DFT results

Formula	Space group	System	Theory	Remark	Result	observed
sodium thallium sulfide (NaTlS)	P3m1, no. 156	-	PET-OMat-S (machine-learned potential)	without LO-TO splitting	top optical phonon 196 cm⁻¹	-
BVO<sub>4</sub>	I4<sub>1</sub>/amd, no. 141	constrained to the BTaO<sub>4</sub> lattice	HSE	-	calculated band gap 2.0 eV	-
Nb<sub>3</sub>Ti<sub>3</sub>Ge<sub>2</sub>Si	P-62m, no. 189	-	GGA-PBEsol	-	density of states within about 0.2 eV of the Fermi level 0.767 states/eV per atom; shear modulus (Hill average) 89.41 GPa; Young's modulus (Hill average) 229.3 GPa; elastic constant C11 289.4 GPa; elastic constant C12 118.0 GPa; elastic constant C13 128.6 GPa	-
beta-Si<sub>3</sub>N<sub>4</sub>	-	uniaxially strained by +2% along [0001]	GFN1-xTB (tight binding)	-	energy relative to the unstrained cell 4.437 meV/atom; uniaxial stress, positive in tension 6.226 GPa	-
KBaSF	P4/nmm, no. 129	-	r²SCAN	-	mean electron mass 0.89 electron masses	-
Ti<sub>4</sub>Ta<sub>4</sub>SiGe<sub>3</sub>	Amm2, no. 38	+2.4% (100) biaxial strain, out-of-plane dimension fixed	MACE-MPA-0 (machine-learned potential)	-	lowest optical phonon at the zone centre (negative if imaginary) -52.44 cm⁻¹	-
Cd2Si2P3As	C2	-	GGA-PBEsol	-	energy of formation -0.2 eV per atom	-
LaIr<sub>2</sub>GeSi	I4mm, no. 107	-	GGA-PBEsol	without LO-TO splitting	top optical phonon 379 cm⁻¹	-
Fe-Sn-Al compound Fe<sub>3</sub>SnAl<sub>2</sub>	P4/mmm, no. 123	constrained to the Fe<sub>3</sub>GaAl<sub>2</sub> lattice	PBEsol+SOC	-	calculated band gap 0.0 eV	-
In<sub>4</sub>Te<sub>2</sub>SeS	R3m, no. 160	-	N12	doubtful: it includes the strain energy of another functional's geometry	energy of formation -0.3 eV per atom	-
Pd-Au-Sn compound Pd<sub>2</sub>AuSn<sub>2</sub>	P-3m1, no. 164	-	WC	-	energy of formation -0.4 eV per atom	-
RbKAuAs	P21/m	-	DD-PBE0	-	calculated smallest direct gap 1.774 eV	-
lanthanum zirconium nitride (La<sub>2</sub>ZrN<sub>3</sub>)	P-3m1, no. 164	-	HSE	-	density of states within about 0.2 eV of the Fermi level 0.199 states/eV per atom; shear modulus (Hill average) 99.07 GPa; Young's modulus (Hill average) 249.1 GPa; elastic constant C11 278.8 GPa; elastic constant C12 93.34 GPa; elastic constant C13 118.2 GPa	-
cesium rubidium bismuth fluoride (CsRb<sub>2</sub>BiF<sub>6</sub>)	R3, no. 146	-	GGA-PBEsol	-	mean electron mass 1.54 electron masses	-
WSSe	P3m1, no. 156	-	rVV10	-	energy of formation -0.7 eV per atom	-
Sr<sub>3</sub>Sc<sub>2</sub>Cu<sub>2</sub>O<sub>5</sub>Se<sub>2</sub>	I4/mmm, no. 139	-	r²SCAN	-	mean electron mass 0.34 electron masses	-
MgSiO3 post-perovskite	Cmcm	-	DFT-LDA	-	calculated smallest direct gap 5.328 eV	MgSiO3 (enstatite, Pbca): band gap 8.8 eV (300 K, normal-incidence specular reflectance)
Ta-Cu-Al compound Ta<sub>3</sub>CuAl<sub>2</sub>	Pm, no. 6	-	mBEEF	doubtful: it includes the strain energy of another functional's geometry	energy of formation -0.1 eV per atom	-
Ta<sub>2</sub>NbCN<sub>2</sub>	Imm2, no. 44	-	DFT-LDA	-	calculated band gap 0.0 eV	-
B2 TiCo	Pm-3m	-	r²SCAN	-	density of states within about 0.4 eV of the Fermi level 0.639 states/eV per atom; spin polarisation near the Fermi level 64.41 %; largest spin moment on one atom 1.392 μB	-
ScInAl2N4	P-4m2	-	GGA-PBEsol	-	static permittivity 11	-
calcium titanium boride (CaTiB<sub>4</sub>)	P6/mmm, no. 191	-	SevenNet-0 (machine-learned potential)	-	bulk modulus 250 GPa	-
InGa<sub>3</sub>Te<sub>2</sub>S<sub>2</sub>	P3m1, no. 156	under +1.12% shear between [1-100] and [11-20]	HSE06+D3(BJ)	-	calculated band gap 0.6 eV	-
lanthanum tin oxide (La<sub>3</sub>SnO)	Pm-3m, no. 221	-	HSE	-	density of states within about 0.2 eV of the Fermi level 0.670 states/eV per atom	-